gaseous tBuI⁻, doublet, in loosely held pieces, anion of: tert-butyl iodide | ωB97X-D3(BJ) | Hirshfeld charge on the I atom -0.87 e | Hirshfeld spin population on the I atom 0.00